When the gas-phase dissociation CH2(SiH3)2 → SiH3CHSiH3 + H (parent molecule: 1,3-disilapropane) is calculated with B2GP-PLYP-D3(BJ)//ωB97X-D3(BJ) (remark: not checked against measurements), the BDE(0 K) is 4.12 eV.
When gaseous Nb(NtBu)H3⁺ (doublet, rearranged, cation of: (tert-butylimido)trihydridoniobium) is calculated with ωB97X-D3(BJ), the charge on the Nb atom from Hirshfeld population analysis (HPA) is 0.89 e and the unpaired spin population on niobium from Hirshfeld analysis is 0.93.
We ran RPBE on interstitial O at the Σ11 (113)[1-10] symmetric tilt grain boundary in fluorite CoSi2 (1.07 solute atoms per nm²) (remark: not checked against measurements) and found that its lowest segregation energy relative to the same kind of site in bulk CoSi₂ (negative if bound) is -1.15 eV.
We ran transition-state theory on RPBE//r2SCAN+rVV10 on the etch step (*O)3Si(OSi(CH3)3) + HCl(g) → (*O)2SiCl(OSi(CH3)3) + *OH (HCl breaking the Si-O back bond) on silylated a-SiO₂ (OSiMe3: 2.1 nm⁻², OH: 2.1 nm⁻²) (at the Si that starts bonded to O at 1.59, O at 1.61, O at 1.65 and O at 1.65 Å, whose 1.65 Å bond breaks, 1.45 nm² cell) (remark: r2SCAN+rVV10 missed its lab check on barriers; one patch of a glass that a learned potential made; one site of one small amorphous model) and found that its log10 reaction rate (s⁻¹ per free site, from gas, 1 Torr, 25 °C) is -29.8, its log10 reaction rate (s⁻¹ per free site, from gas, 1 Torr, 250 °C) is -16.0 and its log10 reaction rate (s⁻¹ per free site, from gas, 1 Torr, 600 °C) is -8.5.
We ran HSE06 on interstitial Li diffusion in CuAu-I ordered In₀.₅Ga₀.₅As (an ordered alloy, path: the lowest for long-range travel within one plane, charge +1) (remark: a rival form or path lies close; not checked against measurements) and found that its migration volume (positive if pressure raises the barrier) is 2.2 Å³, its slope of migration energy vs. tensile biaxial strain in the (001) plane is -10 meV/%, its lower limit over orientations of the change in hopping barrier per unit tensile strain, uniaxially stressed along [100] of the tetragonal cell is -7 meV/% and its maximum strain derivative of the migration barrier over orientations, for tensile strain under uniaxial stress along [100] of the tetragonal cell is -3 meV/%.
When a C atom (in CHO2; bonded to H and 2 O) of reacted HCOOH (split into CHO2 (on In and Zn) and H (on O)) on bare a-InGaZnO₄ (coverage 0.86 per nm²) is calculated with PBEsol ΔSCF on r2SCAN+rVV10 geometries (remark: its lab check passed, but had no case like this; one small patch, and a learned potential made the glass; other products may be lower; less sure, as electrons probably drifted into a level that the hole pulls down), the C 1s XPS peak position on a binding-energy scale zeroed at the adsorbate-free surface's vacuum level and calibrated with one measured line is 294.44 eV.
We ran r2SCAN on an O atom (bonded to 3 In; 3.39 Å from the defect) at interstitial H (charge +1; as a hydroxyl; nearest metals Ga at 2.3 Å, In at 2.4 Å, Ga at 2.5 Å, Ga at 2.8 Å and In at 3.0 Å) in a-In–Ga–Zn–O with cation ratio In:Ga:Zn = 2:1:1 (remark: such values missed their lab check; a learned potential made the glass) and found that its ¹⁷O NMR quadrupolar coupling parameter C_Q is 5.43 MHz and its electric field gradient asymmetry parameter is 0.43.
We ran optB88-vdW//r2SCAN+rVV10 on an inhibitor layer of ethanol (bound by EtOH → C2H5O* + ½ H2) on Ru (0001), bare (1.57 nm² cell) (remark: r2SCAN+rVV10 missed its lab check on layers' densities and losses) and found that its incremental reaction energy per molecule from 4.4 to 5.1 molecules per nm² is -0.45 eV, its incremental reaction energy per molecule from 5.1 to 5.7 molecules per nm² is -0.47 eV and its incremental reaction energy per molecule from 5.7 to 6.3 molecules per nm² is -0.23 eV.